Computed values

D022 VNi3 (I4/mmm), +1.5% (001) biaxial strain, out-of-plane dimension fixed | HSE06 | N(E) within ~0.2 eV of EF: 0.364 states/eV per atom | mean Fermi velocity ⟨vF⟩: 4.530 10⁵ m/s | strain energy per atom: 7.795 meV per atom | mean in-plane normal stress in the tension-positive convention: 7.449 GPa
beta′-Ni2TiAl | PBEsol | lowest ω_opt(Γ) (< 0 if imaginary): 116.2 cm^-1
MgGaScSe2Te2 (C2), at the lattice parameters of MgGaAlSe2Te2 | r²SCAN+rVV10 | calculated smallest direct gap: 1.818 eV
Fr2Ag3Cl5 (C2/m) | PBEsol | formation enthalpy: -1.1 eV per atom
In4SbAs5 (Imm2) | rev-vdW-DF2 (remark: doubtful: it includes the strain energy of another functional's geometry) | formation enthalpy: 0.0 eV per atom
Ta2V3Fe (R-3m) | r2SCAN | N(E) within ~0.2 eV of EF: 0.816 states/eV per atom
Ti2Ge5C7 (R3m), (0001) biaxial strain, ε = -1.2% | HSE06 | calculated band gap: 1.3 eV
beta1-Cu3Al, uniaxial strain ε = +1.5% along [111] | AM05 (remark: without LO-TO splitting) | top zone-centre optical mode: 304 cm^-1
Ti2Pt (I4/mmm) | BEEF-vdW | lowest ω_opt(Γ) (< 0 if imaginary): 141.3 cm^-1
NiCu3 (Pm-3m) | LDA | V/N: 11 Å3/atom
Y3ZnCu2 (P4/mmm) | PBEsol | calculated band gap: 0.0 eV
InAl2P2As (Cm) | r2SCAN | lowest ω_opt(Γ) (< 0 if imaginary): 85.00 cm^-1 | mean κ_lat (T = 300 K): 26.13 W/(m·K) | isotopically pure lattice thermal conductivity κ_pure at 300 K, averaged over x, y and z: 26.18 W/(m·K)